Calculated properties

TlZnGaBr<sub>4</sub> in No. 11 by r2SCAN+rVV10 => ΔH<sub>f</sub> -0.8 eV/atom
SrNi<sub>4</sub>Zn<sub>8</sub> in No. 139 by r²SCAN => ΔH<sub>f</sub> -0.2 eV/atom
KNa<sub>2</sub>RhF<sub>8</sub> in No. 10 by r²SCAN => ΔH<sub>f</sub> -2.3 eV/atom
PdGeAs<sub>4</sub> in No. 14 by r²SCAN => ΔH<sub>f</sub> -0.1 eV/atom
MnFe2Ni in I4/mmm by r²SCAN => ΔH<sub>f</sub> 0.0 eV/atom
Y<sub>2</sub>CuTiS<sub>5</sub> in No. 36 by r²SCAN => ΔH<sub>f</sub> -1.8 eV/atom
CaCrSi<sub>2</sub>O<sub>6</sub> in No. 15 by r2SCAN+U => ΔH<sub>f</sub> -3.0 eV/atom
Mg<sub>8</sub>PtGe<sub>2</sub> in No. 12 by r²SCAN => ΔH<sub>f</sub> -0.3 eV/atom